DFT results

- interstitial H in amorphous Ga-Zn oxide (Ga:Zn = 2:1), 168-atom sample no. 5: HSE06 + transition-state theory with r2SCAN prefactors (remark: a learned potential made the glass; the activation energy is too high, to judge by measurements) Arrhenius E<sub>a</sub> of defect diffusivity D, charge +1, 100–400 °C 1.09 eV, log10 of the Arrhenius prefactor of the diffusivity in cm²/s for charge +1 between 100 and 400 °C -2.4
- H interstitial in amorphous In-Ga-Zn-O (In:Ga:Zn = 1:1:2), sample-averaged value: r2SCAN + transition-state theory (remark: a learned potential made the glass; the activation energy is too high, to judge by measurements) Arrhenius E<sub>a</sub> of defect diffusivity D, charge +1, 100–400 °C 1.15 eV